DFT results

C₃MoTiW (P6̄, no. 174) by HSE06 => enthalpy of formation -0.10 eV/atom
BrCa₄IN₂ (R3̄m, no. 166) by PET-MAD-S 1.6 (machine-learned potential) => enthalpy of formation -1.57 eV/atom
AgAs₄BaLi₃Sr₃ (Cm, no. 8) by PET-MAD-S 1.6 (machine-learned potential) => enthalpy of formation -1.15 eV/atom
CdHgSTe (R3m) by r2SCAN+D3(BJ)-ATM => enthalpy of formation -0.42 eV/atom